Simulation summary

r²SCAN ΔSCF on r²SCAN+rVV10 geometries run on hydroxylated monoclinic HfO2(-111), with 2.3 terminal OH and 2.3 bridging OH per nm², surface Hf atom (bonded to 6 O, and to O of the adsorbate; 1.5 Å below the adsorbate-free surface's top heavy atom) beside intact adsorbed AlMe2(OiPr), coverage 0.76 per nm² (remark: its lab check passed, but had no case like this; less sure for a transition metal in a compound) finished: Hf 4f7/2 binding energy shift relative to the substrate peak = 0.14 eV, initial-state term of ΔE_B(Hf 4f7/2) relative to the substrate line = 0.04 eV, core-hole screening contribution to the Hf 4f7/2 BE shift relative to the substrate signal = 0.10 eV